* HfZrPt₂Sn₂ in Pm, no. 6: r²SCAN number of 5s electrons per tin atom in filled states 1.4, occupied Sn 5s band centre relative to the VBM -7.73 eV, number of 5p electrons per tin atom in filled states 3.0, occupied Sn 5p band centre relative to the VBM -2.80 eV
* Ca₃Ag₄Au₄ in Immm, no. 71: r²SCAN DOS at EF with SOC 0.35 per eV per atom
* MnNi₆In in P4/mmm, no. 123: r²SCAN optical reflectivity R at 450 nm 59 %, optical reflectivity R at 550 nm 63 %, optical reflectivity R at 633 nm 66 %, optical reflectivity R at 650 nm 65 %
* Ho₃YIn₄Te₈ in R-3m, no. 166: r²SCAN+rVV10 minimum Ho–Te interatomic distance 3.07 angstrom, minimum Y–Te interatomic distance 3.08 angstrom, minimum In–Te interatomic distance 3.36 angstrom
* TaCoRh₂ in P4/mmm, no. 123: r²SCAN real dielectric function ε1(633 nm) 19, ε2 at 633 nm 40
* Ge(SO₄)₂·2H₂O in P2₁/c, no. 14: r²SCAN+rVV10 hole mass along the b-axis 4.4 m_e, hole effective mass perpendicular to the ab plane 7.9 m_e, hole effective mass along [100] 22 m_e
* Sc₄Ir₃Zn in R-3m, no. 166: r²SCAN optical reflectivity R at 450 nm 33 %, optical reflectivity R at 550 nm 51 %, optical reflectivity R at 633 nm 60 %, optical reflectivity R at 650 nm 62 %
* Pd5ZnIn4 in P4/mmm: r²SCAN width of the hyperbolic region 0.00 eV, average interband ε₂ between 800 and 2500 nm 15